Calculated properties

ScHf2Zn9 in #166 by r2SCAN -> orbital-resolved DOS at E_F for Sc 3d (eV⁻¹ per Sc atom) 1.13, orbital-resolved DOS at E_F for Hf 5d (eV⁻¹ per Hf atom) 1.31, orbital-resolved DOS at E_F for Zn 3d (eV⁻¹ per Zn atom) 0.014
CuCoSe6 in P-1 by r2SCAN -> orbital-resolved DOS at E_F for Cu 3d (eV⁻¹ per Cu atom) 0.090, orbital-resolved DOS at E_F for Co 3d (eV⁻¹ per Co atom) 0.12, orbital-resolved DOS at E_F for Se 4p (eV⁻¹ per Se atom) 0.12
Zr3Pd3Al2 in #193 by r2SCAN -> orbital-resolved DOS at E_F for Zr 4d (eV⁻¹ per Zr atom) 1.07, orbital-resolved DOS at E_F for Pd 4d (eV⁻¹ per Pd atom) 0.23, orbital-resolved DOS at E_F for Al 3p (eV⁻¹ per Al atom) 0.43
WPdPt2 in P4/mmm by r2SCAN -> orbital-resolved DOS at E_F for W 5d (eV⁻¹ per W atom) 0.87, orbital-resolved DOS at E_F for Pd 4d (eV⁻¹ per Pd atom) 0.65, orbital-resolved DOS at E_F for Pt 5d (eV⁻¹ per Pt atom) 0.66
V6MoMn5 in #71 by r2SCAN -> orbital-resolved DOS at E_F for V 3d (eV⁻¹ per V atom) 0.52, orbital-resolved DOS at E_F for Mo 4d (eV⁻¹ per Mo atom) 0.16, orbital-resolved DOS at E_F for Mn 3d (eV⁻¹ per Mn atom) 0.27
Cs3Re2SF10 in #139 by r2SCAN -> orbital-resolved DOS at E_F for Re 5d (eV⁻¹ per Re atom) 3.41, orbital-resolved DOS at E_F for S 3p (eV⁻¹ per S atom) 0.00, orbital-resolved DOS at E_F for F 2p (eV⁻¹ per F atom) 0.29
Pt4CuAl3 in I4/mmm by r2SCAN -> orbital-resolved DOS at E_F for Pt 5d (eV⁻¹ per Pt atom) 0.15, orbital-resolved DOS at E_F for Cu 3d (eV⁻¹ per Cu atom) 0.066, orbital-resolved DOS at E_F for Al 3p (eV⁻¹ per Al atom) 0.17
V5WCr6 in #65 by r2SCAN -> orbital-resolved DOS at E_F for V 3d (eV⁻¹ per V atom) 0.88, orbital-resolved DOS at E_F for W 5d (eV⁻¹ per W atom) 0.42, orbital-resolved DOS at E_F for Cr 3d (eV⁻¹ per Cr atom) 0.61
ScCu5Ga2 in #123 by r2SCAN -> orbital-resolved DOS at E_F for Sc 3d (eV⁻¹ per Sc atom) 0.64, orbital-resolved DOS at E_F for Cu 3d (eV⁻¹ per Cu atom) 0.090, orbital-resolved DOS at E_F for Ga 4s (eV⁻¹ per Ga atom) 0.036, orbital-resolved DOS at E_F for Ga 4p (eV⁻¹ per Ga atom) 0.34
Pd13In9 in C2/m by r2SCAN -> orbital-resolved DOS at E_F for Pd 4d (eV⁻¹ per Pd atom) 0.23, orbital-resolved DOS at E_F for In 5s (eV⁻¹ per In atom) 0.070, orbital-resolved DOS at E_F for In 5p (eV⁻¹ per In atom) 0.40
Y6HfS8 in Fm-3m by r2SCAN -> orbital-resolved DOS at E_F for Y 4d (eV⁻¹ per Y atom) 0.61, orbital-resolved DOS at E_F for Hf 5d (eV⁻¹ per Hf atom) 1.63, orbital-resolved DOS at E_F for S 3p (eV⁻¹ per S atom) 0.080
Sb in #51 by r2SCAN+rVV10 -> orbital-resolved DOS at E_F for Sb 5s (eV⁻¹ per Sb atom) 0.042, orbital-resolved DOS at E_F for Sb 5p (eV⁻¹ per Sb atom) 0.28